{"formula": "Sc5Sn3", "sg": "P6_3/mcm", "case": "Bi replacing Sn (BiSn), on 1 of 12 sublattice sites", "xc": "r²SCAN", "length of lattice vector a [angstrom]": 8.440, "unit-cell parameter c [angstrom]": 6.092, "avg. dopant–NN distance (11 neighbors) [angstrom]": 3.186, "change in cell volume per atom [%]": 0.299}